- Li2Co3F8 (R-3m), at 2 GPa: rev-vdW-DF2 relative volume variation -4.159 %
- ZrTaCu2 (P4mm), at 4 GPa: PBEsol relative volume variation -2.300 %
- Pd<sub>8</sub>Pb<sub>3</sub>Si (P-6m2), at 12 GPa: r2SCAN relative volume variation -7.546 %
- Pb<sub>3</sub>Sn<sub>2</sub>ZnS<sub>6</sub> (P4mm), at 0.5 GPa: r2SCAN relative volume variation -1.139 %
- ZnIn<sub>2</sub>SnO<sub>6</sub> (P-6m2), at 3 GPa: PBE relative volume variation -2.074 %
- MoSiC2 (P3m1), at 8 GPa: PBEsol relative volume variation -3.250 %
- NaBiSn<sub>2</sub>O<sub>6</sub> (P4mm), at 3 GPa: r2SCAN relative volume variation -1.998 %
- ZnSn<sub>3</sub>O<sub>4</sub> (P4mm), at 1.5 GPa: PBE+D3(BJ) relative volume variation -4.563 %